Calculated properties

adsorbed oxygen on a single-layer Re skin on Os(0001) (slab strained by +2%) | r²SCAN | O adsorption energy at 1/4 ML: -3.91 eV | O adsorption energy from 1/4 to 1/2 ML: -3.68 eV | O adsorption energy from 1/2 to 1 ML: -3.30 eV | upright O vibration at 1/4 ML: 540 cm⁻¹